Calculated properties

## NiLuLiSi (F-43m, cubic)
HSE06 results
heat of formation: -0.6 eV per atom

## Al4GaFe7 (P-3m1, trigonal)
HSE06 results
calculated band gap Eg: 0.0 eV

## Al2CuAgAu4 (R-3m, rhombohedral), +2.25% [11-20]/[1-100] shear strain
MACE-MPA-0 (machine-learned potential) results
strain energy Es: 0.738 meV per atom
shear stress σs: 0.641 GPa

## Al3BAs4 (R3m, rhombohedral)
PBEsol results
average volume per atom: 21 Å3/atom

## RbNa2Au3BiSb (R3m)
HSE06 results
average volume per atom: 28 Å3/atom

## MnK2I6 (Fm-3m, cubic)
MS1 results
net spin moment: 0.3 μ_B/atom

## H2Ca2O3 (P-3m1), -0.8% uniaxial strain along [11-20]
rev-vdW-DF2 results
electron band mass: 0.52 m_0

## W3MoSe7Te (P3m1, trigonal)
GFN1-xTB (tight binding) results
average volume per atom: 19 Å3/atom